Simulation summary

MnO4 [P2/m] (magnetic ordering: ferromagnetic) was studied in HSE06+D3(BJ), where its net magnetic moment μ equals 0.2 μB/atom.